reaction AlI3* → AlI2* + I* on Al-terminated γ-TiAl(110) precovered with 8.8 Cl per nm², slab cell with a surface area of 1.37 nm² | rev-vdW-DF2 (remark: this method missed its lab check on clean surfaces' barriers; the layer has a lower arrangement that the search missed; the surface itself rearranges; the layer rearranges into a higher form than its reference, and a lower one may exist; the search may have missed a lower arrangement of the layer; may include a further rebuilding of the surface; the layer is metastable; any barrier to entering the layer is left out) | TS energy vs. gas-phase reactant: -0.75 eV
splitting of adsorbed Rh(acac)(CO)2 into Rh(CH3C(O)CHC(CH2)O)(CO)2* and H* on Rh(211) with a preadsorbed Al density of 5.6 per nm², 1.78 nm² cell, acac: acetylacetonate | optB88-vdW//rev-vdW-DF2 (remark: the same calculation in rev-vdW-DF2 missed its lab check on clean surfaces' barriers) | TS energy vs. gas-phase reactant: -4.29 eV
the reaction Si2H6* → 2 SiH3* on Si-terminated Mo3Si(110) precovered with 5.9 I per nm², 1.35 nm² cell | r2SCAN+rVV10//rev-vdW-DF2 (remark: the same calculation in rev-vdW-DF2 missed its lab check on clean surfaces' barriers; the layer rearranges into a higher form than its reference, and a lower one may exist) | TS energy vs. gas-phase reactant: 1.68 eV
the reaction Ti(N(CH3)2)2Cl2* → Ti(N(CH3)2)2Cl* + Cl* on Si-terminated C54-TiSi2(111) precovered with 3.7 N(CH3)2 per nm², 1.36 nm² cell | RPBE//rev-vdW-DF2 (remark: the saddle has no imaginary mode on a rigid slab; the surface itself rearranges; the layer rearranges into a higher form than its reference, and a lower one may exist) | TS energy vs. gas-phase reactant: 4.21 eV
dissociation of adsorbed (CH3)2NNH2 into adsorbed N(CH3)2 and adsorbed NH2 on Ir(111) bearing 3.1 acetylacetonate ligands per nm², 1.61 nm² cell, acac: acetylacetonate | optB88-vdW//rev-vdW-DF2 (remark: the same calculation in rev-vdW-DF2 missed its lab check on clean surfaces' barriers; the layer has a lower arrangement that the search missed; the layer rearranges into a higher form than its reference, and a lower one may exist; the search may have missed a lower arrangement of the layer; any barrier to entering the layer is left out) | TS energy vs. gas-phase reactant: -0.14 eV
HCOOH* → HCO* + OH* on the Mo(321) surface with 1.2 PhEt nm⁻² preadsorbed, 1.67 nm² cell, PhEt: ethylbenzene | RPBE//rev-vdW-DF2 (remark: any barrier to entering the layer is left out) | TS energy vs. gas-phase reactant: -0.54 eV
splitting of surface-bound IrF6 into surface-bound IrF5 and F on the Al/Ir-terminated (110) face of IrAl already carrying 6.8 CH3 adsorbates per square nanometer, slab cell with a surface area of 1.02 nm² | rev-vdW-DF2 (remark: this method missed its lab check on clean surfaces' barriers; the saddle has no imaginary mode on a rigid slab; any barrier to entering the layer is left out) | TS energy vs. gas-phase reactant: -3.77 eV
elementary step Co(CH2CHCH2)(CO)3* ⟶ Co(CH2CHCH2)(CO)2* + CO* on CoSi2(111) (Si termination) precovered with 5.4 CH3/nm², slab cell with a surface area of 1.49 nm² | RPBE//rev-vdW-DF2 (remark: the surface itself rearranges; any barrier to entering the layer is left out; only an estimate, as no saddle converged) | TS energy vs. gas-phase reactant: 1.58 eV
the reaction CH3CH(CH3)OH* → CH3CH(CH2)OH* + H* on Ru(0001) precovered with 2.9 CH2CHCH2 per nm², 1.02 nm² cell | RPBE//rev-vdW-DF2 (remark: any barrier to entering the layer is left out) | TS energy vs. gas-phase reactant: 1.73 eV
reaction AlH2(EtCp)* → AlH2* + (EtCp)* on Al/Ru-terminated RuAl(110) | RPBE//rev-vdW-DF2 (remark: close to its periodic image, so may depend on the cell's size; the barrier may be too low, as DFT didn't follow the whole path) | TS energy vs. gas-phase reactant: -1.37 eV
the reaction Ti(CH3)Cl3* → Ti(CH2)Cl3* + H* on Al-terminated Al3Ti(110) precovered with 7.1 CH3 per nm², 1.4 nm² cell | RPBE//rev-vdW-DF2 (remark: the layer has a lower arrangement that the search missed; the layer rearranges into a higher form than its reference, and a lower one may exist; the search may have missed a lower arrangement of the layer; the layer is metastable; a lower path may have been missed) | TS energy vs. gas-phase reactant: 3.59 eV